Simulation summary

When zinc substituting for indium (Zn_{In}) in Pd₈In₂Bi in Cmmm (on 1 of 6 sublattice sites) is calculated with r2SCAN+SOC, the electronic density of states near the Fermi level (within about 0.4 eV) is 0.477 states/eV per atom.

We ran r2SCAN meta-GGA on BiNiF₆ in R3̄ and found that its electronic density of states near the Fermi level (within about 0.4 eV) is 0.416 states/eV per atom and its largest local magnetic moment (spin contribution) is 1.483 μB.